Computed values

formula; space group; case; functional; remark; result
InP; No. 216; In primary knock-on atom (PKA), bonded to 4 P, 144-atom cell at 0 K, kicked about 3° off [-1-1-1], 68° from pointing at a bonded neighbour, on a line that passes 2.2 Å from the P atom 4.4 Å ahead, one trajectory after a recoil of 10.9 eV; PBEsol on r²SCAN geometries; "not checked against measurements; may be off, as a trajectory didn't conserve energy well"; max. PE over trajectory frames (perfect lattice taken as zero) 8.21 eV
AlF3; -; F primary knock-on atom (PKA), α-AlF3 structure, bonded to 2 Al, 176-atom cell at 0 K, kicked about 3° off [10-10], 49° from pointing at a bonded neighbour, on a line that passes 0.3 Å from the F atom 5.0 Å ahead, one trajectory after a recoil of 29.7 eV; r²SCAN molecular dynamics; -; potential energy relative to the perfect crystal at 340.71 fs 10.98 eV
SiC; No. 216; C primary knock-on atom (PKA), bonded to 4 Si, 184-atom cell at 0 K, kicked along [-0.2 -1 -0.57], 29° from pointing at a bonded neighbour, on a line that passes 0.9 Å from the Si atom 1.6 Å ahead, one trajectory after a recoil of 35.7 eV; PBEsol on r²SCAN geometries; not checked against measurements; max. PE over trajectory frames (perfect lattice taken as zero) 25.24 eV
BN; -; N primary knock-on atom (PKA), hexagonal BN structure, bonded to 3 B, 192-atom cell at 0 K, at r2SCAN+rVV10's lattice, kicked along [0.76 -1 0.24 -0.22], 24° from pointing at a bonded neighbour, on a line that passes 0.6 Å from the B atom 1.3 Å ahead, one trajectory after a recoil of 32.6 eV; PBEsol on r²SCAN geometries; not checked against measurements; max. PE over trajectory frames (perfect lattice taken as zero) 21.63 eV
Si2N2O; -; N primary knock-on atom (PKA), sinoite structure, axes c < b < a, bonded to 3 Si, 200-atom cell at 0 K, kicked about 3° off the line of one of its bonds, towards that neighbour, 3° from pointing at a bonded neighbour, 167° from the c axis, on a line that passes 0.1 Å from the Si atom 1.7 Å ahead, one trajectory after a recoil of 74 eV; r²SCAN molecular dynamics; -; "potential energy relative to the perfect crystal at 2.48 fs 31.64 eV; potential energy relative to the perfect crystal at 3.66 fs 51.90 eV; potential energy relative to the perfect crystal at 5.24 fs 16.99 eV; potential energy relative to the perfect crystal at 8.16 fs 8.48 eV; potential energy relative to the perfect crystal at 11.78 fs 14.27 eV; potential energy relative to the perfect crystal at 17.74 fs 22.12 eV"
WSe2; -; Se primary knock-on atom (PKA), 2H polytype, bonded to 3 W, 150-atom cell at 0 K, at r2SCAN+rVV10's lattice, kicked about 3° off [0001], 47° from pointing at a bonded neighbour, on a line that passes 0.2 Å from the Se atom 3.3 Å ahead, one trajectory after a recoil of 42.8 eV; r²SCAN molecular dynamics; -; "potential energy relative to the perfect crystal at 697.29 fs 23.49 eV; potential energy relative to the perfect crystal at 1044.54 fs 18.05 eV; potential energy relative to the perfect crystal at 1557.76 fs 16.05 eV"
InGaZnO4; -; O primary knock-on atom (PKA), layered, Ga/Zn-ordered structure, axes b < a < c, bonded to 1 Ga and 3 In, 182-atom cell at 0 K, kicked along [-1 0.76 0.51], 20° from pointing at a bonded neighbour, on a line that passes 0.8 Å from the In atom 2.1 Å ahead, one trajectory after a recoil of 29.7 eV; r²SCAN molecular dynamics; "may be off, as a trajectory didn't conserve energy well; may depend on the k-points and the cell's size"; "potential energy relative to the perfect crystal at 27.4 fs 11.69 eV; potential energy relative to the perfect crystal at 42.07 fs 15.88 eV; potential energy relative to the perfect crystal at 61.7 fs 17.14 eV; potential energy relative to the perfect crystal at 93.06 fs 19.93 eV; potential energy relative to the perfect crystal at 141.47 fs 18.65 eV; potential energy relative to the perfect crystal at 207.82 fs 16.60 eV"
InGaAs2; -; recoiling In atom, CuAu-ordered zinc blende structure, bonded to 4 As, 144-atom cell at 0 K, kicked about 3° off [100], 56° from pointing at a bonded neighbour, on a line that passes 1.9 Å from the As atom 4.5 Å ahead, one trajectory after a recoil of 18.8 eV; RPBE on r²SCAN geometries; not checked against measurements; max. PE over trajectory frames (perfect lattice taken as zero) 13.23 eV
AlAs; No. 216; Al primary knock-on atom (PKA), bonded to 4 As, 144-atom cell at 0 K, kicked along [-1 0.15 0.55], 46° from pointing at a bonded neighbour, on a line that passes 1.1 Å from the As atom 4.6 Å ahead, one trajectory after a recoil of 29.7 eV; r²SCAN molecular dynamics; -; "potential energy relative to the perfect crystal at 35.93 fs 9.83 eV; potential energy relative to the perfect crystal at 54.4 fs 12.67 eV; potential energy relative to the perfect crystal at 81.89 fs 18.78 eV; potential energy relative to the perfect crystal at 123.24 fs 21.83 eV; potential energy relative to the perfect crystal at 180.58 fs 21.39 eV; potential energy relative to the perfect crystal at 271.24 fs 20.89 eV"
HfO2; -; O primary knock-on atom (PKA), monoclinic baddeleyite structure, axes a < b < c, β = 99°, bonded to 3 Hf, 192-atom cell at 0 K, kicked along [0.28 -0.91 -1], 45° from pointing at a bonded neighbour, on a line that passes 0.3 Å from the O atom 2.5 Å ahead, one trajectory after a recoil of 39.1 eV; DFT-r2SCAN; "not checked against measurements; the pseudopotentials are a few % off in the closest collision"; max. PE over trajectory frames (perfect lattice taken as zero) 28.82 eV
MgO; No. 225; O primary knock-on atom (PKA), bonded to 6 Mg, 184-atom cell at 0 K, kicked about 3° off [211], 33° from pointing at a bonded neighbour, on a line that passes 1.1 Å from the Mg atom 1.8 Å ahead, one trajectory after a recoil of 42.8 eV; r²SCAN molecular dynamics; -; "potential energy relative to the perfect crystal at 2.48 fs 2.28 eV; potential energy relative to the perfect crystal at 3.98 fs 6.66 eV; potential energy relative to the perfect crystal at 5.53 fs 12.53 eV; potential energy relative to the perfect crystal at 8.42 fs 14.75 eV; potential energy relative to the perfect crystal at 12.42 fs 17.46 eV; potential energy relative to the perfect crystal at 19.14 fs 16.99 eV"